Calculated properties

At the r2SCAN level, an O atom (neighbours Zn at 1.91 Å (which has 3 O), In at 2.06 Å (4 O), In at 2.29 Å (6 O); 1.98 Å from the defect) with the most spin in its sphere at an O vacancy with one H 3.8 Å away (charge 0; as H on metal; the missing O was bonded to 1 In and 2 Zn; the metals nearest to the vacant site are Zn at 1.8 Å, In at 1.9 Å, Zn at 2.1 Å, Zn at 2.5 Å and Zn at 3.2 Å) in reduced-density amorphous InGaZnO₄ (ρ = 5.24 g cm⁻³) (remark: a learned potential made the glass; this form is never the stable one in HSE06) shows a spin-up minus spin-down s-electron count in the atomic PAW sphere of 0.008 electrons and a n_p↑ − n_p↓ within the atomic PAW sphere of 0.125 electrons.
According to r2SCAN, an O atom (neighbours Ga at 1.91 Å (which has 3 O), In at 2.10 Å (5 O), In at 2.14 Å (6 O); 2.6 Å from the defect) at an O vacancy with one H 2.2 Å away (charge 0; as H on metal; the missing O was bonded to 3 Ga; the metals nearest to the vacant site are Ga at 1.6 Å, Ga at 1.7 Å, Ga at 2.4 Å, Ga at 3.7 Å and Ga at 3.7 Å) in non-crystalline In–Ga–Zn oxide with [In]:[Ga]:[Zn] = 1:4:1 (remark: a learned potential made the glass; this form is never the stable one in HSE06) has a spin-up minus spin-down s-electron count in the atomic PAW sphere of 0.000 electrons and a n_p↑ − n_p↓ within the atomic PAW sphere of 0.018 electrons.